DFT results

r2SCAN meta-GGA predicts that monoclinic CaK3F6 [P2_1/c] has a magnetic moment of 0.1 μB/atom.

r2SCAN meta-GGA gives tetragonal Ga4ZnSr5 [P4/mmm] an absorption of a small sphere in water (400 to 700 nm) of 31 μm²/μm³ and an absorption of a small sphere in water (700 to 1350 nm) of 6.0 μm²/μm³.

r2SCAN meta-GGA gives tetragonal Ga3Rh4La2Ca [P-4m2] a mean Bader basin volume (Ca) of 12.6 Å³, a mean Bader basin volume (La) of 22.2 Å³, a mean Bader basin volume (Rh) of 23.2 Å³ and a mean Bader basin volume (Ga) of 16.7 Å³.

r²SCAN+U+rVV10 shifted to the HSE06 gap predicts that RbNa2MnBr6 [P1] has a refractive index at 589 nm (at 33° from b) of 1.04, a refractive index at 589 nm (at 43° from c) of 1.31 and a refractive index at 589 nm (at 50° from a) of 1.56.

r2SCAN meta-GGA gives monoclinic AlSrB3O6F2 [P2_1/c] a nearest neighbours (B–O) of 1.33 Å, a nearest neighbours (Al–F) of 1.82 Å and a nearest neighbours (Sr–F) of 2.44 Å.

r2SCAN meta-GGA predicts that K2Pb(SeO4)2 [R-3m] has a nearest neighbours (Se–O) of 1.64 Å, a nearest neighbours (K–O) of 2.63 Å and a nearest neighbours (Pb–O) of 2.64 Å.

r2SCAN meta-GGA predicts that rhombohedral TaZr3Y3N8 [R-3m] has a computed band gap of 0.0 eV.

r2SCAN meta-GGA gives Ca6Ag2Zn [Fmmm] an electrons per atom (filled shells, Ag 4d) of 9.9, a band centre from the Fermi level (filled shells, Ag 4d) of -4.95 eV, an electrons per atom (filled shells, Zn 3d) of 10 and a band centre from the Fermi level (filled shells, Zn 3d) of -7.15 eV.